First-principles data

## orthorhombic rhodium silicide in Pnma, Pt atom occupying a Rh lattice site
r2SCAN + defect scattering theory results
remark: not checked against measurements; only the initial slope, as a whole at.% may add far less; may not be converged with the cell's size
Δρ_0,avg/c in the dilute limit: 37.8 μΩ cm per at.%
residual resistivity increase per at.% of defects along [100], dilute limit: 76.8 μΩ cm per at.%
dρ_0,b/dc (c → 0): 11.6 μΩ cm per at.%
c-axis residual resistivity per atomic percent in the dilute limit: 25.0 μΩ cm per at.%

## isolated neutral Ar–Tl atom pair, ΔE = E_pair − ΣE_atom, lowest electronic state identified
scalar-relativistic r2SCAN results
remark: not checked against measurements
interaction energy at a separation of 0.7 Å: 695.1 eV
interaction energy at a separation of 0.8 Å: 421.5 eV
interaction energy at a separation of 0.9 Å: 264.9 eV

## gadolinium-doped wurtzite AlN (33.3% of cation sites), (0001) film, +2% biaxial strain, one Al₃₂Gd₁₆N₄₈ SQS
LDA results
remark: not checked against measurements
a: 3.393 Å
c-axis lattice constant: 5.066 Å

## alpha-quartz silicon dioxide, interstitial F paired with a C atom occupying an O lattice site, ground-state structure at each charge state q
DD-r2SCAN results
remark: the supercell may bias an open shell's anisotropy; not checked against measurements
slope of the defect formation energy versus biaxial strain in the (001) plane (tensile positive) for charge state 0: -85 meV/%
rate of change of the formation energy with uniaxial-stress tensile strain along [100], q = 0, lowest value over orientations: -64 meV/%
maximum ∂E_form/∂ε over orientations, uniaxial tension along [100] with lateral relaxation, charge state 0: -14 meV/%

## initially bare Mo(110), after adsorbing 1.2 Br per nm², removal of one surface atom as Mo(g), 0.84 nm² cell
RPBE//r2SCAN+rVV10 results
remark: not checked against measurements; an upper bound
energy cost of removal at the easiest site found, with any ligands abstracted from the surface: 6.73 eV

## cubic aluminum arsenide in F4̄3m, perfect dislocation with an angle of 60° between Burgers vector and line direction, Burgers vector 1/2⟨110⟩, line along ⟨110⟩, glide plane (111), core structure: glide set, with a 5/7 ring and a single period, dipole array with cores 20 Å apart
r2SCAN results
remark: not checked against measurements
mean core energy of the Al and As cores for a core radius of one Burgers vector: 0.410 eV/Å
mean line energy of the Al and As cores, including core and elastic contributions: 1.042 eV/Å
elastic energy prefactor Kb²/(4π) of the dislocation line: 0.446 eV/Å
dislocation excess volume per unit length (average of Al and As cores): 0.6 Å³/Å

## amorphous Si3N4 with 4.3 NH2 and 4.3 NH per nm², reaction N-[C2H6ClSi]* + Ru(EtCp)2 → N-Ru(EtCp)* + [C2H6ClSi]EtCp (Ru(EtCp)2 = bis(ethylcyclopentadienyl)ruthenium) at a full inhibitor layer of dichlorodimethylsilane (bound by SiMe2Cl2 + H* → SiC2H6Cl* + HCl; 2.6 per nm²), less one molecule per cell,, 1.16 nm² cell, gas at 10 Pa
transition-state theory on optB88-vdW//r2SCAN+rVV10 results
remark: not checked against measurements; from a constrained structure, not a true saddle; its edge-sharing tetrahedra may be unusually reactive; one patch of a glass that a learned potential made; the slab has a lower form; with estimated vibrations
base-10 logarithm of the unimolecular rate constant from the adsorbed state in s⁻¹ at 250 °C: -43.5

## baddeleyite-type hafnia, Ta atom occupying a Hf lattice site, charge 0, spin 1/2, about C1 symmetry, nucleus: Hf with 7 O at 2.05 to 2.25 Å, 3.44 Å from the atom with the most spin
r2SCAN on HSE06 geometries results
remark: hardly checked against measurements for such a metal; the isotropic part lacks core polarization
¹⁷⁷Hf isotropic hyperfine parameter a_iso: 8.95 MHz
dipolar ¹⁷⁷Hf hyperfine coupling constant T (A∥ = a_iso + 2T): 0.43 MHz

## hexagonal cadmium metal in P6₃/mmc, glide on (112̄2) with slip vector 1/3[1̄1̄23]
RPBE on r2SCAN geometries results
remark: not checked against measurements
unstable SFE with out-of-plane relaxation only: 272 mJ/m²

## bare Ru(0001) surface, (cyclopentadienyl)trimethoxohafnium adsorbed, 1.01 nm² periodic slab, gas held at 10 Pa
transition-state theory on r2SCAN+rVV10 results
common logarithm of the fraction of sites occupied by the intact molecule at equilibrium at 250 °C, disregarding reactions: 0.0

## monoclinic HZO in Pc, C atom occupying an O lattice site paired with a C atom occupying an O lattice site, polar orthorhombic phase, alternating Hf and Zr (001) layers, charge state -2, one O site coordinated by 2 Hf (2.12–2.24 Å) and 2 Zr (2.15–2.26 Å), the other by 2 Zr (2.03–2.16 Å) and 1 Hf (2.13 Å)
r2SCAN results
remark: such values missed their lab check, which had only other elements; the frozen core may make Hf's shifts 10 to 20% too large
initial-state Hf 4f core-level binding energy shift relative to the pristine crystal for an atom 2.1 Å from the defect center: -1.11 eV
initial-state Hf 4f core-level binding energy shift relative to the pristine crystal for an atom 3.0 Å from the defect center: -0.24 eV
initial-state Hf 4f core-level binding energy shift relative to the pristine crystal for an atom 3.5 Å from the defect center: -0.39 eV

## ionizing electron–ZrCl(NH₂)₃ collision in the gas phase that yields the ZrCl(NH₂)₂ cation, a neutral NH₂ fragment and 2 free electrons
PBE0-D3(BJ)//ωB97X-D3(BJ) results
remark: not checked against measurements
thermodynamic energy threshold E_thr at 0 K: 10.54 eV

## bulk CoCl2 in R-3m, etch reaction CoCl2(s) + 2 H(Me2amd)(g) → Co(Me2amd)2(g) + 2 HCl(g) (Me2amd = N,N'-dimethylacetamidinate)
r2SCAN+rVV10 results
remark: another spin state is close in energy
ΔE_rxn per atom removed (overall reaction): 2.92 eV

## surface decomposition of SiBr₂Cl₂* to SiBr₂Cl* + Cl* on the Si termination of TaSi₂(101̄2)
RPBE//rev-vdW-DF2 results
remark: not checked against measurements
energy of reaction with all species adsorbed separately: -0.64 eV

## WS₂ (2H polytype, P63/mmc) containing 5.7×10²⁰ P atoms per cm³ on 1.56% of its S lattice sites, bulk layered host at its undoped r2SCAN+rVV10 lattice constants, regularly spaced neutral dopants, without spin-orbit effects
TASK on r2SCAN+rVV10 geometries results
remark: not checked against measurements
E_VBM − E_F: 0.331 eV
energy difference between the conduction band edge and the Fermi level (E_c − E_F): 1.641 eV

## aqueous reaction H2O + H16OSi10 (SMILES O[Si]12[SiH2][SiH]3[SiH2][SiH]([SiH2][SiH]([SiH2]3)[SiH2]1)[SiH2]2) → H18O2Si10 (SMILES O[Si]1(O)[SiH2][SiH]2[SiH2][SiH]([SiH3])[SiH2][SiH]([SiH2]2)[SiH2]1), non-ionized species at 1 mol·L⁻¹ in pure water, solvent not modeled explicitly
DLPNO-CCSD(T)/CBS//B3LYP-D4 plus ωB97M-V/SMD solvation results
remark: checked against only a few measurements
Δ_rG(25 °C): -49.3 kJ mol⁻¹